First-principles data

orthorhombic AsNbV₂ [Ama2, orthorhombic] was studied in PBEsol (remark: doubtful), where its energy of mixing from V3As and Nb3As in the Pm-3n structure equals 59.91 meV/atom.